Computed values

Q: What does DD-RSH-CAM give for Cu in an interstitial position (Cu_i) in α-As2Se3?
A: The zero-phonon line for electron capture in charge state +2 is 1.96 eV, the lattice relaxation energy for electron capture by the +2 charge state is 0.25 eV, the emission peak energy for radiative electron capture in charge state +2 is 1.72 eV and the PL FWHM (300 K, electron capture, initial charge +2) is 0.27 eV.

Task: estimate the PBE0 result for a vacancy–vacancy defect pair (V_Ca–V_Ca) in CaF2 [Fm-3m] (remark: the host may rearrange around v_Ca–v_Ca(0); the host may rearrange around v_Ca–v_Ca(-1)).
Answer: charge-state transition level (0/-) referenced to the VBM 1.94 eV

Task: estimate the HSE06 result for the (110) surface of Al2TiO5 [Cmc21] (ending in 2 O over O, from the bulk band edges).
Answer: ionisation energy 8.05 eV

Q: What does r2SCAN give for MgCdO2 [R-3m]?
A: The distance between the nearest magnesium and oxygen atoms is 2.14 Å and the distance between the nearest cadmium and oxygen atoms is 2.34 Å.

Q: What does r²SCAN with HSE06 band edges give for a native S interstitial (S_i) in PrHo3S6 [P21/m] (at the allowed chemical potentials that minimize its formation energy) (remark: further charges may be stable)?
A: The ΔH_f (E_F = E_VBM + E_g/2) is 1.10 eV.

Task: estimate the r²SCAN+U result for a (100)-oriented surface of double perovskite Sr2CoNbO6 [Fm-3m] (terminated by CoNbO4 over Sr2O2, from the bulk band edges).
Answer: ionisation energy 6.39 eV

Task: estimate the r2SCAN result for the (110) surface of Mg(NO3)2 [Pa-3] (ending in half a plane of O over half a plane of O and NO, from the bulk band edges).
Answer: ionisation energy 8.48 eV

Q: What does r2SCAN give for a (10-10)-oriented surface of Ce2CoSi3 [P6/mmm] (terminated by half a layer of Ce over 2 Si)?
A: The directionally averaged tensile surface stress is 0.5 N/m.

Q: What does HSE06 give for a N–Zn defect pair (N_O–Zn_Ga) in β-Ga2O3 (remark: shallow levels aren't counted)?
A: The q_min (most negative stable charge) is -2 e.

Q: What does r²SCAN with HSE06 band edges give for S on the In site (S_In) in ScInS2 [R-3m] (at the allowed chemical potentials that minimize its formation energy) (remark: further charges may be stable)?
A: The ΔH_f (E_F = E_VBM + E_g/2) is 2.71 eV.

Q: What does r2SCAN give for a (100)-oriented surface of AlCr2Se4 [Fd-3m] (terminated by Al over Cr2Se4)?
A: The work function φ is 4.67 eV.

Task: estimate the r2SCAN result for a (100)-oriented surface of CuAs2 [P21/c] (terminated by Cu over As, from the bulk band edges).
Answer: ionisation energy 4.33 eV